Computed values

At the r²SCAN level, La2Pd2SiAs in P-6m2 shows a width of the photon-energy range with hyperbolic dispersion of 0.09 eV and an average interband contribution to Im(ε) in the 800–2500 nm range of 25.